At the HSE06+D3 level, monoclinic tetraarsenic pentasulfide in P2<sub>1</sub>/m, monoclinic shows a formation enthalpy of -0.13 eV atom⁻¹.
At the r2SCAN level, the (11-20) surface of BiSbS3 in R3m shows a specific surface energy of 0.31 J/m².
At the HSEsol level, famatinite Ga<sub>3</sub>AlAs<sub>4</sub> (remark: without LO-TO splitting) shows an ω<sub>max</sub>(Γ) of 369 1/cm.
At the anisotropic Eliashberg theory in r2SCAN level, Zr2Nb2In in I4/mmm shows a superconducting transition temperature from anisotropic Eliashberg theory with the r2SCAN functional of 5.4 K.
At the linear response in r2SCAN level, hexagonal titanium sulfide Ti<sub>3</sub>S<sub>4</sub> in P6<sub>3</sub>/m, hexagonal (spin-orbit: if heavy) shows a λ of 0.22.
According to Boltzmann equation in PET-MAD, on a structure that the potential relaxed and DFT didn't, Au2InGaTe4 in I222 (temperature: 300) has a mean phonon thermal conductivity κ<sub>ph</sub> at 300 K from the Peierls-Boltzmann equation with a learned interatomic potential of 1.07 W/mK, a BTE-calculated κ<sub>latt</sub> in the direction of easiest heat flow at 300 K (ML interatomic potential) of 1.60 W/mK, a lowest directional lattice thermal conductivity at 300 K from the Boltzmann transport equation with a machine-learning interatomic potential of 0.31 W/mK, an anisotropy factor κ<sub>lat</sub>(max)/κ<sub>lat</sub>(min) at T = 300 K from the BTE with MLIP force constants of 5.19, an orientation-averaged phonon thermal conductivity at 300 K excluding phonon-isotope scattering (BTE with MLIP force constants) of 1.08 W/mK and a phonon ⟨Γ/ω⟩ at 300 K (MLIP, BTE) of 3.53 %.
At the r2SCAN+rVV10 level, HgCd3Se4 in P-43m shows a magnetic moment per atom of 0.00 Bohr magnetons per atom.
According to r2SCAN, the (1 0 1) face of tetragonal zirconium cobalt copper germanide Zr<sub>2</sub>CoCuGe<sub>2</sub> in I-42d, tetragonal (no spin) (remark: may be polar) has a specific surface energy of 2.12 J/m².
According to HSE06, trigonal magnesium cadmium oxide Mg<sub>11</sub>CdO<sub>12</sub> in P-3m1, trigonal has an atomic volume of 9.6 Å³/atom.
At the Boltzmann equation in r2SCAN+U level, CrBO3 in R-3c (temperature: 300) shows a mean fractional linewidth ⟨Γ/ω⟩ at T = 300 K from the r2SCAN+U phonon Boltzmann equation of 0.53 % and a wave-like tunneling fraction of the lattice thermal conductivity at 300 K from the Boltzmann transport equation with r2SCAN+U of 0.71 %.
At the r2SCAN level, orthorhombic barium lanthanum gallium oxide BaLaGa<sub>3</sub>O<sub>7</sub> in Cmm2, orthorhombic shows a magnetic moment per atom of 0.00 Bohr magnetons per atom.
According to Boltzmann equation in PET-MAD, on a structure that the potential relaxed and DFT didn't, rhombohedral zinc platinum oxide ZnPtO<sub>3</sub> in R-3, rhombohedral (temperature: 300) has a mean phonon thermal conductivity κ<sub>ph</sub> at 300 K from the Peierls-Boltzmann equation with a learned interatomic potential of 10.17 W/mK, a BTE-calculated κ<sub>latt</sub> in the direction of easiest heat flow at 300 K (ML interatomic potential) of 12.15 W/mK, a lowest directional lattice thermal conductivity at 300 K from the Boltzmann transport equation with a machine-learning interatomic potential of 6.23 W/mK, an anisotropy factor κ<sub>lat</sub>(max)/κ<sub>lat</sub>(min) at T = 300 K from the BTE with MLIP force constants of 1.95, an orientation-averaged phonon thermal conductivity at 300 K excluding phonon-isotope scattering (BTE with MLIP force constants) of 10.30 W/mK and a phonon ⟨Γ/ω⟩ at 300 K (MLIP, BTE) of 1.15 %.